Calculated properties

crystal	symmetry	case	theory	remark	result
TiMoS3Se	P3m1	-	GFN1-xTB (tight binding)	doubtful: it relaxed to a cell whose proportions differ from the given one's by over 8%	average volume per atom 18.1 Å^3/atom
Co2OTe	P3m1	uniaxial strain ε = +1.2% along [11-20]	PBEsol	-	average volume per atom 14.7 Å^3/atom
Au3In5Sn3Sb	Amm2	-	PBEsol	-	E_form -0.12 eV per atom
RbLi2Sb	Fm-3m	-	HSEsol	-	theoretical smallest direct gap 2.077 eV